Na2PtSe2 [Cmc21], (010) surface, ending in Se over Na, from the bulk band edges by r2SCAN → valence band maximum below the vacuum level 4.82 eV
Zr₂Ni₂GaBi(1 0 1) surface [I4̄2d], a half layer of Ni termination above ZrBi, Ni and ZrGa, from the bulk band edges by HSE06 → electron affinity χ 3.70 eV
γ-TiAl [P4/mmm] by r2SCAN → mean atomic volume 16.1 A^3/atom
ZrPtGa(101̄0) surface [P6̄2c], Zr termination above Pt₂Ga₂ and, on the other side, 2 Ga termination above 2 Pt by r2SCAN → mean E_surf 1.99 J m-2, average of the principal surface stresses (mean of both faces, tension positive) 2.1 N/m